DFT results

With HSE06 + spin-orbit coupling, we obtain for the Si1−xGex (x = 0.0625)/Si1−xGex (x = 0.59375) interface, pseudomorphic on Si0.75Ge0.25(001) an electron barrier from the first layer into the second of 0.321 eV, a hole barrier from the first layer into the second of -0.465 eV, a calculated first layer's gap of 0.978 eV and a calculated second layer's gap of 0.834 eV. Calculations on the PbSb2O6(10-11)/Al2TiO5(010) heterojunction with r2SCAN+rVV10 with HSE06 band edges yield a valence offset (film less substrate) of 1.42 eV and a conduction offset (film less substrate) of -0.0870 eV.